DFT results

Calculations on Ru in place of Al at the NiAl(110)/AlN(000-1) (wurtzite, N-terminated) coincidence interface (preferred site, area per solute 0.93 nm², surface cell ratio 8:11, relative rotation 12.4°, residual AlN strain 3.7% / -2.7%) with DFT-r2SCAN (remark: an idealized interface, with no sites tried inside the AlN) yield a nearest Al neighbor distance of the Ru solute of 2.47 Å, a nearest Ni neighbor distance of the Ru solute of 2.48 Å, a Bader charge of the ruthenium solute of -1.40 e, a Hirshfeld magnetic moment of the Ru solute of 0.00 μB and a Voronoi volume of the Ru solute of 12.8 Å3.